DFT results

According to r2SCAN+rVV10, the reaction NH3 → NH2* + H* (dissociative adsorption) on bare Ag(111) surface (1.15 nm² surface cell) has a Bader charge of the reacting Ag atom at the transition state of 0.06 e, a Bader charge of the reacting N atom at the transition state of -1.07 e and a Bader charge of the reacting H atom at the transition state of -0.04 e.